We ran PBEsol+D3(BJ) on a sheet of InGeS3 (C2/m) (2 layers) and found that its calculated Eg is 0.71 eV.